Computed values

PBEsol on HSE06 geometries run on HfSiO4 in I41/amd, Ti on Hf's site, charge -2, spin 1, about Cs symmetry, nucleus: Si with 4 O at 1.60 to 1.63 Å, 3.53 Å from the atom with the most spin (remark: the isotropic part lacks core polarization) finished: ²⁹Si isotropic hf coupling (A_xx + A_yy + A_zz)/3 = -4.64 MHz, ²⁹Si dipolar hyperfine coupling T (A∥ = a_iso + 2T) = 0.46 MHz